gas-phase dissociation SiF2(NHtBu)⁻ → SiF(NHtBu)⁻ + F by ωB97M-V//ωB97X-D3(BJ) (remark: not checked against measurements) → reaction energy for dissociation at 0 K 6.58 eV